Calculated properties

According to DFT (r2SCAN), NiIrGe2 in Pmn21 has an atomic volume of 15 Å³/atom.
At the r2SCAN+rVV10 level, tetragonal spinel Cu2GeO4 shows an atomic volume of 11 Å³/atom.
According to r2SCAN+rVV10, CuGePTe in R3m has an atomic volume of 23 Å³/atom.
At the r2SCAN+rVV10 level, Sr3GeS4 in Pmn21, no. 31 shows an atomic volume of 26 Å³/atom.
At the r2SCAN+rVV10 level, Pd2AuBi in Fm-3m shows an atomic volume of 18 Å³/atom.
According to DFT (r2SCAN), NiRu3 in Fm-3m, no. 225 has an atomic volume of 13 Å³/atom.
According to r2SCAN+rVV10, Nb5S4 in I4/m has an atomic volume of 17 Å³/atom.
According to r2SCAN+rVV10, Bi7RuSb24S48 in Cm, no. 8 has an atomic volume of 25 Å³/atom.